When La migration by the vacancy mechanism in TiB2 [P6/mmm] (on Ti's site, paired with a vacancy of Ti) is calculated with optB86b-vdW on r2SCAN geometries (remark: the same calculation in r2SCAN missed its lab check; may not be converged with the cell's size), the activation energy of diffusion at a fixed vacancy concentration is 5.37 eV.
When a free-standing 0.43 nm diameter [0001] nanowire of WC [P-6m2] (4 atoms per repeat, as W2C2) is calculated with DFT-r2SCAN (remark: partly reconstructed from the ideal cut; a lower magnetic state may have been missed; magnetic here, unlike the bulk, perhaps spuriously; another spin state competes), the largest atomic magnetic moment is 1.61 μB, the lowest atomic magnetic moment (negative if opposed to the largest) is -0.91 μB and the net sum of the atomic magnetic moments (per 4-atom cell) is 1.05 μB.
We ran HSE06 on r2SCAN geometries on an O atom (bonded to 3 In and 1 Zn; 3.91 Å from the defect) at an O vacancy holding one H (charge -1; as H on metal; the missing O was bonded to 3 In and 1 Zn; nearest metals In at 2.0 Å, Zn at 2.2 Å, In at 2.3 Å, In at 2.3 Å and Ga at 3.0 Å) in amorphous mixed oxide of indium, gallium and zinc in the atomic proportions 3:1:1 (remark: such values missed their lab check; a learned potential made the glass; it may ionize in a larger cell; metals trap two of the electrons, and in HSE06 such forms are almost never as stable as charge +1; includes a lasting rearrangement of the glass) and found that its quadrupole coupling C_Q of ¹⁷O is -0.98 MHz.
When the reaction O-H* + MoO2Cl2 → O-MoO2Cl* + HCl (first ligand exchange) on hydroxylated MgO(111) with 13.1 bridging OH per nm² (surface cell area 0.91 nm²) is calculated with RPBE//r2SCAN+rVV10 (remark: r2SCAN+rVV10 missed its lab check on barriers), the reverse barrier (largest rise from a minimum to a saddle) is 0.79 eV.
We ran rev-vdW-DF2 on the band of the bend of OH bonded to Si (mixed with the Si-O stretch of OH bonded to Si; 2 modes per cell) at the reacting site before the step O-HfBr3* + NH3 → O-HfBr2(NH2)* + HBr (earlier: HfBr4 binds at O-H and loses Br as HBr) on α-cristobalite SiO2(101) with a single-silanol density of 4.9 nm⁻² (1.6 nm² supercell) (remark: not checked against measurements) and found that its infrared intensity (per cell, field normal to the surface) is 130 km/mol.
We ran DFT-HSE06 on Mg on B's site in h-BN [P63/mmc] (net spin 2 μB at charge +1 and 1 μB at charge 0) (remark: it has rearranged away from the named sites; such values missed their lab check) and found that its relaxation energy (charge +1, from the geometry of charge 0) is 0.56 eV, its Huang Rhys factor (charge +1, from the geometry of charge 0) is 11, its effective phonon energy (charge +1, along the +1/0 configuration coordinate) is 42 meV, its relaxation energy (charge 0, from the geometry of charge +1) is 0.59 eV, its Huang Rhys factor (charge 0, from the geometry of charge +1) is 11 and its effective phonon energy (charge 0, along the +1/0 configuration coordinate) is 44 meV.
We ran r2SCAN+rVV10 on NF3 adsorbed on bare GaAs(110) (coverage 0.74 per nm², reacted: split into NF (on As and Ga) and 2 × F (on Ga), 2 F-N bonds opened) (remark: this method missed its lab check; other products may be lower) and found that its reactive adsorption energy from the gas (negative if exothermic) is -3.96 eV.
When Na on Al's site in α-Al2O3 [R-3c] (charge +1, spin 3/2, about C3 symmetry, nucleus: O with 3 Al at 1.86 to 1.96 Å and 1 Na at 2.12 Å, with the most spin, mean of 3 alike) is calculated with r2SCAN on HSE06 geometries (remark: the ground state is unsure), the quadrupole coupling eQVzz/h of ¹⁷O is -8.93 MHz and the net spin on the atom (in its Voronoi cell) is 0.557 electrons.
When an ordered monolayer of the phosphonic acid C18H39O3P (R-PO(OH)2 → RPO3* + H2, R = octadecyl) on bare NiAl(110) surface (4.33 molecules per square nanometre, with 1 in the computational cell) is calculated with r2SCAN+rVV10 on rev-vdW-DF2 geometries (remark: this kind of calculation missed its lab check; such changes were mostly too negative), the change in work function on coating is -2.17 eV.
When Si-O bond breaking by H2O in the water-solvated Si(OSiH3)(OH)2-OSiH3 cluster model of SiO2 (no additional explicit H2O molecules, 1 mol/L etchant, associative route) is calculated with DLPNO-CCSD(T)/CBS//B3LYP-D4 plus ωB97M-V/SMD solvation (remark: this method missed its lab check), the Gibbs energy of the reactant complex relative to the separated reactants (25 °C) is 10.1 kJ/mol, the Gibbs energy of the first transition state relative to the separated reactants (Si-O forms, 25 °C) is 108.7 kJ/mol, the Gibbs energy of the intermediate relative to the separated reactants (adduct, 25 °C) is 99.0 kJ/mol, the Gibbs energy of the second transition state relative to the separated reactants (Si-O breaks and H transfer, 25 °C) is 153.2 kJ/mol and the Gibbs energy of the product complex relative to the separated reactants (25 °C) is 36.0 kJ/mol.
We ran LDA on r2SCAN+rVV10 geometries on a substrate-free film of 6 cation layers cut parallel to (0001) from a wurtzite-type ZnO crystal (P63mc) (2×2, +1 O²⁻ on the positive face and −1 O²⁻ on the negative face, per 36 Å² cell) (remark: not checked against measurements; unsure, as the film's gap is nearly or fully closed in r2SCAN+rVV10) and found that its surface energy (mean of both faces) is 1.65 J/m², its energy relative to the bulk wurtzite (P63mc) phase is 310.0 meV per cation and its vacuum level at the polarization's positive face minus that at its negative face is -0.06 eV.
We ran LAK on r2SCAN geometries on a Ga atom (neighbours O at 1.83, 1.83 and 1.87 Å; nearest metal Zn at 2.91 Å; 2.07 Å from the defect) at an O vacancy holding one H (charge 0; as H on metal; the missing O was bonded to 1 Ga and 3 Zn; nearest metals Zn at 1.7 Å, Zn at 1.9 Å, Ga at 2.1 Å, Zn at 2.2 Å and In at 3.4 Å) in amorphous InGaZnO4 (remark: a learned potential made the glass; it may ionize in a larger cell; this form is never the stable one in HSE06) and found that its net s spin on the atom (in its PAW sphere) is 0.024 electrons, its net p spin on the atom (in its PAW sphere) is 0.041 electrons and its net d spin on the atom (in its PAW sphere) is 0.011 electrons.
We ran DFT-r2SCAN on a single B atom inserted into amorphous TiSi (in one cell, at the most stable site, with nearby atoms Si 2.06, Si 2.08, Ti 2.19, Ti 2.26, Ti 2.27, Ti 2.37, Ti 2.38 Å away, without zero-point energy) (remark: not checked against measurements; a learned potential made the glass) and found that its solution energy at the most stable site (per atom, from α-rhombohedral B) is -0.76 eV.
When an O atom (bonded to 1 In and 2 Ga; 3.63 Å from the defect) at interstitial H (charge -1; as a hydroxyl; nearest metals Ga at 2.3 Å, Ga at 2.4 Å, In at 2.8 Å, In at 3.0 Å and In at 3.1 Å) in amorphous indium-gallium oxide (3:1 In:Ga) is calculated with DFT-r2SCAN (remark: not checked against measurements; a learned potential made the glass; it may ionize in a larger cell; metals trap two of the electrons, and in HSE06 such forms are almost never as stable as charge +1; without the cell's charged background, about 0.2 eV higher per unit of positive charge; with the core hole its sign may differ), the initial-state O 1s binding-energy shift (relative to its element's mean in the defect-free film) is 0.47 eV and the initial-state O 1s binding-energy shift (relative to the same atom without the defect) is 0.02 eV.
We ran DFT-r2SCAN on Ca on Ga's site next to Si on Ga's site in β-Ga2O3 [C2/m] (in its lowest form at each charge) (remark: not checked against measurements) and found that its relaxation volume (charge 0) is 7.6 Å³, its slope of the formation energy with tensile biaxial strain in the (001) plane (charge 0) is -164 meV/% and its slope of the formation energy with tensile strain under uniaxial stress along [100] (charge 0) is -47 meV/%.
We ran LAK on r2SCAN geometries on an O atom (bonded to 4 In at 2.10 to 2.43 Å) in In2O3 with an amorphous structure (pristine, quenched model 5) (remark: such values missed their lab check; a learned potential made the glass) and found that its quadrupole coupling C_Q of ¹⁷O is -2.73 MHz.